Calculated properties

Calculations on CdMg2Se3 (Cc, no. 9) with HSE06 with spin-orbit coupling yield a linear spin-splitting coefficient at the conduction band minimum (HSE06) of 0.01 eV Å, a Rashba contribution to the spin texture at the conduction band edge (HSE06) of 0.00 %, a HSE06 VBM valley splitting of 0.000 meV and a HSE06 lowest direct band gap minus fundamental band gap, both including spin–orbit coupling of 0.00 eV.
Calculations on interstitial Cl in HfN4Ti4 (I4/m, no. 87) with r2SCAN yield an interstitial chlorine binding energy of -0.70 eV, a relaxation volume Ω_rel of an interstitial chlorine atom of 10.8 Å³ and a ΔM_tot of the cell on adding one Cl atom of 0.00 μB.